Computed values

Formula & Space group & Theory & Result \\
\hline
CaScAgIn & F-43m & r2SCAN meta-GGA & nearest neighbours (Ca–Ag) 3.13 Å; nearest neighbours (Ca–In) 3.13 Å; nearest neighbours (Sc–Ag) 3.13 Å \\
CaAgAuSi2 & I-4m2 & r2SCAN meta-GGA & nearest neighbours (Si–Si) 2.30 Å; nearest neighbours (Ag–Si) 2.57 Å; nearest neighbours (Au–Si) 2.57 Å; nearest neighbours (Ca–Si) 3.24 Å \\